DFT results

## ordered Ga0.5Al0.5Te [P-6m2, hexagonal]
r2SCAN, of the electrons alone, at long wavelengths results
birefringence: 0.393
refractive index: 2.792

## Sr4Ba3O7 [R-3m, rhombohedral]
HSE06, of the electrons alone, at long wavelengths results
birefringence: 0.003
refractive index: 1.879

## HfZnN2 [P3m1, trigonal]
r2SCANh, of the electrons alone, at long wavelengths results
birefringence: 0.233
refractive index: 2.642

## grossite calcium dialuminate
r2SCAN0, of the electrons alone, at long wavelengths results
birefringence: 0.031
refractive index: 1.592
lab value: size of the birefringence 0.035 (monoclinic, single crystal, at 589 nm), refractive index 1.64 (single crystal, approximate, 0.4% Nd)

## Bi2Si3O9 [P63/m]
r2SCANh, of the electrons alone, at long wavelengths results
birefringence: 0.050
refractive index: 1.811

## Ga4CdAs4S [Cm, monoclinic]
r2SCANh, of the electrons alone, at long wavelengths results
birefringence: 0.037
refractive index: 3.090

## MgO (magnesium oxide)
r2SCAN, of the electrons alone, at long wavelengths results
birefringence: 0.000
refractive index: 1.731
lab value: refractive index 1.74 (mean index)

## LiCrP2O7 (lithium chromium pyrophosphate) [C2, monoclinic]
HSE06, on the structure from r2SCAN+U, of the electrons alone, at long wavelengths results
birefringence: 0.019
refractive index: 1.750

## Ca2Si2Sb3P [C2, monoclinic]
r2SCANh, of the electrons alone, at long wavelengths results
birefringence: 0.154
refractive index: 3.193

## Sr2Nb2O7 [Cmcm]
r2SCANh, of the electrons alone, at long wavelengths results
birefringence: 0.107
refractive index: 2.067
lab value: Sr2Nb2O7 (Cmc21): refractive index 2.17 (at 589 nm, greatest principal value)

## γ-calcium orthogermanate
r2SCANh, of the electrons alone, at long wavelengths results
birefringence: 0.045
refractive index: 1.701